Simulation summary

TiMnAu₄ intermetallic (P4/mmm)
functional: r²SCAN
remark: elastically unstable
stiffness matrix element C11: 145 GPa
stiffness matrix element C12: 154 GPa
stiffness matrix element C13: 121 GPa
stiffness matrix element C33: 219 GPa
stiffness matrix element C44: 58.8 GPa
stiffness matrix element C66: 98.3 GPa

CdBiSb (P1)
functional: r²SCAN+rVV10
stiffness matrix element C25: 7.1 GPa

Nb₉Te₈ (niobium telluride) (P1)
functional: r²SCAN
stiffness matrix element C12: 17.6 GPa
stiffness matrix element C23: 28.6 GPa